Crystal & Symmetry & Case & Functional & Remark & Magnetization M [μB/atom] \\
\hline
NaCrO2 (sodium chromium oxide) & C2/m & +3% uniaxial strain along [001], other dimensions held & r²SCAN & - & 0.00 \\
VO2F & P4/mmm & on the lattice of NbO2F & LDA (VWN) & - & 0.00 \\
FeCoB2 (iron cobalt boride) & Pmn21 & +1.2% shear strain between [001] and [100] & GGA-PBE & - & 0.28 \\
CsK2Ni2O4 (cesium potassium nickel oxide) & Cmcm & - & r²SCAN & - & 0.11 \\
TaFePb2Si2 (tantalum iron lead silicide) & C2/m & - & WC & - & 0.36 \\
Pb2CoZnSe4 (lead cobalt zinc selenide) & P4/mmm & - & GGA-PBEsol & doubtful & 0.19 \\
Zr2V3Au3 & P63/mcm & - & GGA-PBE & - & 0.00 \\
FePtB (iron platinum boride) & Cm & - & GGA-PBE & - & 0.78 \\
CrNbTe4 (chromium niobium telluride) & Cmmm & - & GGA-PBE & - & 0.44 \\
NaEuZn2 intermetallic & P4/mmm & at 1.5 GPa & WC & - & 0.00 \\
Fe2Co3Ni3 intermetallic & P4mm & - & GGA-PBE & - & 1.50 \\
FeNi2P2O8 & P21/c & - & PBE+U & - & 0.00 \\